Compound; Symmetry; Case; Theory; Remark; Result
B2NAs; C2/m; (010)-oriented surface, 3.9 Å thin film; r²SCAN+rVV10; doubtful: it includes the strain energy of another functional's geometry; surface formation energy 1.40 J/m²
AuIn2; Fm-3m; (110) surface, 6.9 Å film; r2SCAN meta-GGA; -; surface formation energy 0.65 J/m²
Co2Ag; P-3m1; gold dopant on a cobalt site, doped with 25% gold; DFT (PBE); -; "density of states within about 0.4 eV of the Fermi energy 0.970 states/eV per atom; spin polarization near E_F -69.42 %; net spin magnetic moment per cell 5.187 μB; largest atomic spin magnetic moment 1.817 μB"
GaAl3P3As; Pmm2; Sn substituting for Ga, 1 in 4; DFT (PBE); -; "cell parameter a 3.950 Å; length of lattice vector b 3.960 Å; lattice parameter c 11.16 Å; ⟨d_NN⟩ (dopant site, 4-fold coordination) 2.571 Å; per-atom volume change ΔV/V_0 1.446 %"
WC-type MoN; P-6m2; (11-20) surface, 8.6 Å film; DFT (PBE); -; surface formation energy 1.83 J/m²
K8SnSi3O12; Pm; -; DFT-LDA; -; V/N 14.1 A^3/atom
Ga2TeSe; Cm; two-dimensional crystal, 3 monolayers; PBE+D3(BJ); doubtful; mean layer spacing 5.535 Å
La2SSe2; P-6m2; (11-20) surface, 4.6 Å film; r2SCAN meta-GGA; -; ionization energy 4.80 eV